{"compound": "Cu10GaAl6", "space_group": "P-31m, No. 162", "method": "r2SCAN meta-GGA", "CIELAB lightness L*": 83, "CIELAB a*": -1, "b* coordinate in CIELAB colour space": -2, "colour coordinate C* (CIELAB)": 3}